Computed values

DFT-PBE run on monoclinic SnGeSi2O8 (#6), 1/1 superlattice finished: calculated band gap = 2.37 eV